Calculated properties

Crystal	Symmetry	Method	Formation energy [eV per atom]
Cs<sub>2</sub>S<sub>3</sub>Ti	Cmcm, No. 63	r²SCAN+rVV10	-1.7